TaNbC2 (C2/m), R-3m order by PET-MAD-S 1.6 (machine-learned potential) => configurational energy (Cm ordering taken as zero) -1.409 meV per atom
InSbSTe2 (R3m), in the unit cell of BiSbSTe2 by GGA-PBEsol => near-Fermi-level density of states (DOS, window half-width ≈ 0.2 eV) 0.483 states/eV per atom
GeGa2Sb2Se7 (P3m1) by HSE06 hybrid DFT => computed min. direct gap 0.767 eV
CsGa7 (R-3m) by WC => computed E_gap 0.00 eV
Y2PdInSi4 (P4/mmm) by PET-OMAD-S (machine-learned potential) => volume per atom 18.2 Å^3/atom
Ni2Ge (P63/mmc) by GGA-PBE => E_form -0.27 eV per atom [lab value: Ni2Ge (Pnma): formation enthalpy -110.1 kJ/mol]
Sc2AsN (Cm) by GGA-PBEsol => crystallographic density Dx 3.926 g/cm³, average nearest-neighbor distance 2.211 Å, lattice parameter along the a axis 7.069 Å, unit cell dimension b 11.87 Å, c 5.411 Å, β angle of the conventional unit cell 90.00 degrees
HfTa2C3 (P-3m1) by MACE-MPA-0 (machine-learned potential) (remark: without LO-TO splitting) => highest Γ-point phonon frequency 636 1/cm
Ag3Li3Ga2 (P-6m2) by rev-vdW-DF2 (remark: doubtful: it includes the strain energy of another functional's geometry) => E_form -0.18 eV per atom
HfZr3 (P63/mmc) by GGA-PBEsol => volume per atom 22.2 Å^3/atom
HfZrC2 (P4/mmm) by GGA-PBE => bulk modulus B 229 GPa
Co3Ni3Cd2N2 (Pmmm), ε_[100] = +4.5%, uniaxial by GGA-PBEsol => near-Fermi-level density of states (DOS, window half-width ≈ 0.2 eV) 0.864 states/eV per atom, spin polarization P close to the Fermi level -45.43 %, maximum spin magnetic moment on a single atom 1.026 Bohr magnetons, strain energy 17.59 meV per atom, σ (uniaxial, tension positive) 10.93 GPa
ScInAl2O6 (R3), ε_[0001] = -1.5%, uniaxial by SevenNet-0 (machine-learned potential) => volume per atom 10.2 Å^3/atom
Ga3Al2Sb4As (R3m) by PET-OMAD-S (machine-learned potential) => E_form -0.14 eV per atom
CoNiSi4 (C2/m), sheared by +6.75% between the [010] and [001] axes by GGA-PBE => computed E_gap 0.00 eV
beta-CuCl, ε_[1-100] = +1.6%, uniaxial by GGA-PBE => lattice parameter along the a axis 3.856 Å, c 6.298 Å, crystallographic density Dx 4.104 g/cm³, average nearest-neighbor distance 2.339 Å, smallest first-neighbour distance of copper 2.339 Å, longest Cu–X distance (X = first-shell neighbor) 2.360 Å [lab value: unstrained CuCl (phase not stated): density 4.14 g/cm³ (cubic crystals); unstrained CuCl (wurtzite, P63mc): a = 3.91, c = 6.42 Å (high-temperature phase)]